DFT results

TaVMoC$_2$ (space group R3m) was studied in PBE (remark: doubtful: it includes the strain energy of another functional's geometry), where its E$_f$ equals -0.43 eV/atom. LuRu$_2$Si$_2$ (space group I4/mmm) was studied in PBEsol, where its E$_f$ equals -0.89 eV/atom. InAl$_2$P$_2$As (space group I$\bar{4}$m2) was studied in PBEsol, where its E$_f$ equals -0.40 eV/atom. Within PET-MAD-S 1.6 (machine-learned potential), Ta$_2$MoN$_3$ (space group P$\bar{6}$m2) is found to have an E$_f$ of -1.01 eV/atom. Within PBEsol, Ru$_2$GeTi (space group P4/mmm) is found to have an E$_f$ of -0.58 eV/atom. Within PET-OMAD-S (machine-learned potential), TiRu$_3$ (space group I4/mmm) is found to have an E$_f$ of -0.18 eV/atom. Within PBEsol, AlGa3P4 (space group P-43m) is found to have an E$_f$ of -0.45 eV/atom. Within PBEsol, NiRh3Al4 (space group Im-3m) is found to have an E$_f$ of -0.96 eV/atom. Within PBEsol, AlIn$_2$P$_2$As (space group I$\bar{4}$m2) is found to have an E$_f$ of -0.30 eV/atom. AgMo$_3$ (space group Pm$\bar{3}$m) was studied in TPSS, where its E$_f$ equals 0.40 eV/atom. Ni$_2$B (space group I4/mcm) was studied in revPBE (remark: doubtful: it includes the strain energy of another functional's geometry), where its E$_f$ equals -0.29 eV/atom. Measurements on it find a formation enthalpy of -0.22 eV/atom (tetragonal, 298 K). Within AM05, VNbCB (space group P3m1) is found to have an E$_f$ of -0.56 eV/atom.